Computed values

Formula	Space group	Case	Theory	Remark	Result
α-cristobalite SiO2(101) with 4.9 single silanols per nm²	-	O atom (in C4H13HfN2O; bonded to H and Hf; accepting an H bond from O) of the adsorbed product of the step O-Hf(C5H5)(NMe2)2* + H2O → O-Hf(NMe2)2(OH)* + CpH (earlier: HfCp(NMe2)3 binds at O-H and loses NMe2 as HNMe2), coverage 0.61 per nm²	r2SCAN+rVV10	the product may have lower forms	O–H bond length 0.96 Å; O–Hf bond length 2.05 Å; H···acceptor distance of the hydrogen bond accepted from O 1.85 Å; height h above the top non-H atom of the adsorbate-free slab 1.5 Å
clean (0001) surface of Ru	-	reaction TiCl3* → TiCl2* + Cl* (further dissociation; following TiCl4 → TiCl3* + Cl*; the grafted Ti is bonded to three Ru of the surface), surface supercell of 1.01 nm²	r2SCAN+rVV10	the saddle covers only a later part of the step	transition-state interatomic distance of the Ti–Cl bond broken in the reaction 3.54 Å; lower bound on the imaginary vibrational wavenumber of the transition state 94 1/cm
wurtzite zinc monoxide	-	hydrogen interstitial next to a lithium-for-zinc substitution, charge 0, C3v symmetry, atom: the defect's Li, with 4 O, 1 H and 3 Zn as neighbours	r2SCAN	-	highest single-atom vibrational wavenumber with all other atoms frozen 538 1/cm; single-atom vibrational frequency along the axis of intermediate stiffness with all other atoms frozen 534 1/cm; single-atom vibrational frequency in the softest direction with all other atoms frozen 379 1/cm
InGaZnO4	P2/m	vacancy of Ga next to a vacancy of O, with its cations ordered, on the O site with 2 Ga + 2 Zn neighbours at a mean 1.99 Å, net spin 1 μB at charge 0 and 0 μB at charge -1	DD-r2SCAN	from an extrapolated curve; such barriers missed their lab check, and real ones can be far lower	ΔEb for hole capture, q = -1 (classical, from potential energy curves along the configuration coordinate) 0.23 eV
gas-phase association complex of HfCl4 and cyclo-(OSiH2OSiH2OSiH2OSiH2) preceding formation of Hf(OSiH2OSiH2OSiH2OSiH2Cl)Cl3	-	singlet; second reactant: a molecular model of a siloxane ring of four Si; surface modeled: silica	ωB97X-D3(BJ)	-	scissile Hf–Cl bond distance 2.34 Å; Mayer bond order of the Hf–Cl bond broken in the reaction 1.08; scissile Si–O bond distance 1.70 Å; Mayer bond order of the Si–O bond broken in the reaction 0.89; r(Hf–O) for the bond made in the reaction 2.32 Å; MBO of the Hf–O bond that forms in the reaction 0.29
missing oxygen atom in amorphous In-Zn oxide with an In-to-Zn atomic ratio of 2:1	-	N = 168 atoms, sample 1	r2SCAN + transition-state theory	a learned potential made the glass; not checked against measurements	log₁₀(D / cm² s⁻¹) in charge state +2 at 100 °C -11.4; log₁₀(D / cm² s⁻¹) in charge state +2 at 200 °C -9.1; log₁₀(D / cm² s⁻¹) in charge state +2 at 300 °C -7.6; log₁₀(D / cm² s⁻¹) in charge state +2 at 400 °C -6.6
gaseous CoClBr2	-	name: dibromochlorocobalt	ωB97M-V//ωB97X-D3(BJ)	-	spin multiplicity of the ground state 5
H-modified Si(100) (10.2 H atoms/nm² added to the clean p(2×2) buckled-dimer surface)	-	recoil ejection of SiH2 from the surface, outward momentum normal to the surface imparted to the entire SiH2 moiety, attached via 2 Si–Si bonds with its Si lying 1.27 Å beneath the topmost atom, 1.18 nm² simulation cell, 0 K	RPBE on r2SCAN geometries	the same calculation in r2SCAN missed its lab check on differences between elements' cohesive energies	frozen-fragment dissociation energy for loss of neutral SiH2 4.39 eV
Mo(110) with 3.6 I per nm² on its terrace	-	etch step *MoI2 + *I → MoI3(g) (the Mo is an adatom, and takes I from the terrace), 1.12 nm² cell	rev-vdW-DF2//r2SCAN+rVV10	not checked against measurements; another form of the site takes a further ligand with no barrier	energy of reaction to the adsorbed products, desorption energy not included -0.01 eV
clean GaN(10-10)	-	band of the O-H stretch of OH bonded to Ga (one mode per cell) at the reacting site after the step H2O(g) → OH* + H* (at two bonded surface atoms (bare Ga and bare N)), simulation cell of 1.3 nm²	rev-vdW-DF2	not checked against measurements; the product may have lower forms	IR intensity per cell from the dynamic dipole normal to the surface 0.9 km/mol
4H-carborundum	-	oxygen interstitial next to a titanium-for-silicon substitution, 4H polytype, charge -2, Cs symmetry, atom: the defect's O, with 3 Si and 1 Ti as neighbours	r2SCAN	-	highest single-atom vibrational wavenumber with all other atoms frozen 679 1/cm; single-atom vibrational frequency along the axis of intermediate stiffness with all other atoms frozen 608 1/cm; single-atom vibrational frequency in the softest direction with all other atoms frozen 576 1/cm
a-In–Ga–Zn–O with cation ratio In:Ga:Zn = 1:2:1	-	In atom (neighbours O at 2.09, 2.09, 2.15, 2.18, 2.24 and 2.34 Å; nearest metal Ga at 2.96 Å; 5.2 Å from the defect) at an O vacancy (charge +1; the missing O was bonded to 1 In and 2 Ga; nearest metals Ga at 1.7 Å, In at 2.7 Å, Ga at 2.9 Å, Ga at 3.0 Å and Zn at 3.1 Å)	r2SCAN	not checked against measurements; a learned potential made the glass; this method's Ga and In couplings were 30 to 70% too small in two measured radicals; the isotropic part lacks core polarization; this form is never the stable one in HSE06	¹¹⁵In hyperfine tensor average (Axx + Ayy + Azz)/3 39.1 MHz; ¹¹⁵In hyperfine coupling tensor principal component (smallest in magnitude) 37.8 MHz; ¹¹⁵In hyperfine coupling tensor principal component (intermediate in magnitude) 38.0 MHz; A_max(¹¹⁵In) (hyperfine principal value of largest magnitude) 41.3 MHz
the gas-phase dissociation P(OH)3 → P(OH)2 + OH	-	-	CCSD(T)//ωB97X-D3(BJ)	not checked against measurements	bond strength (BDE, 0 K) 4.52 eV
aluminium (Al)	Fm-3m	one nitrogen atom captured by a single vacancy, vacancies in thermal equilibrium, N2 partial pressure of 1 bar, neglecting compound formation	PBEsol on rescaled r2SCAN geometries	not checked against measurements; a site further from the vacancy may bind it more	log10 of the equilibrium concentration of dissolved N in atoms per host atom at 400 °C -2.5; log10 of the equilibrium concentration of dissolved N in atoms per host atom at 800 °C -2.7
amorphous TiO2 with 4.1×10¹⁴ OH/cm²	-	reaction O-H* + Ru(tmm)(CO)3 → O-Ru(CO)3(tmm·H)* (Ru(tmm)(CO)3 = tricarbonyl(trimethylenemethane)ruthenium) at a full inhibitor layer of trimethoxy(propyl)silane (bound by Si(nPr)(OMe)3 + H* → SiC5H13O2* + CH4O; 2.0 per nm²), cell footprint 1.46 nm², gas pressure set to 10 Pa	transition-state theory on rev-vdW-DF2//r2SCAN+rVV10	not checked against measurements; one patch of a glass that a learned potential made; the product can fall back, so it assumes a further step that takes 1 s; with estimated vibrations	log10 of the net turnover frequency in s⁻¹ at 150 °C, neglecting competing reactions -19.0; log10 of the net turnover frequency in s⁻¹ at 250 °C, neglecting competing reactions -15.7; log10 of the net turnover frequency in s⁻¹ at 350 °C, neglecting competing reactions -14.8
amorphous HfO2 with 6.7 OH per nm²	-	dichlorobis(cyclopentadienyl)hafnium adsorbed on a full inhibitor layer of butanethiol (bound by BuSH + OH* → C4H9S* + H2O; 3.3 per nm²), less one molecule per cell,, 1.19 nm² cell	r2SCAN+rVV10	one patch of a glass that a learned potential made	shortest C–H distance between the molecule and an inhibitor (C in the molecule, H in the inhibitor) 2.45 Å; Hf height of the precursor above the pristine layer's top heavy atom 1.9 Å; net QTAIM (Bader) charge of the adsorbed species 0.00 e